1. MgNiTi2O6 (R3, #146): r2SCAN+U √⟨u_c²⟩ of O at 298 K 0.072 Å, 298 K rms displacement ⟨u_⊥c²⟩^(1/2) of oxygen atoms 0.068 Å
2. Li2HgGeSe4 (I-42m, #121): r2SCAN+rVV10 √⟨u_c²⟩ of Li at 298 K 0.158 Å, 298 K rms displacement ⟨u_⊥c²⟩^(1/2) of lithium atoms 0.161 Å, √⟨u_c²⟩ of Hg at 298 K 0.197 Å, 298 K rms displacement ⟨u_⊥c²⟩^(1/2) of mercury atoms 0.151 Å, √⟨u_c²⟩ of Ge at 298 K 0.117 Å, 298 K rms displacement ⟨u_⊥c²⟩^(1/2) of germanium atoms 0.108 Å
3. lithium dihydrogen arsenate (Pna2_1, #33): DFT (r2SCAN) RMS atomic displacement (As, a axis, 298 K) 0.114 Å, b-axis RMS displacement of As at 298 K 0.102 Å, √⟨u_c²⟩ of As at 298 K 0.101 Å, RMS atomic displacement (O, a axis, 298 K) 0.150 Å, b-axis RMS displacement of O at 298 K 0.128 Å, √⟨u_c²⟩ of O at 298 K 0.130 Å
4. ZnCoF4 (P2_1/c, #14): r2SCAN+U RMS atomic displacement (Zn, a axis, 298 K) 0.085 Å, b-axis RMS displacement of Zn at 298 K 0.090 Å, √⟨u_c²⟩ of Zn at 298 K 0.085 Å, RMS atomic displacement (Co, a axis, 298 K) 0.082 Å, b-axis RMS displacement of Co at 298 K 0.085 Å, √⟨u_c²⟩ of Co at 298 K 0.082 Å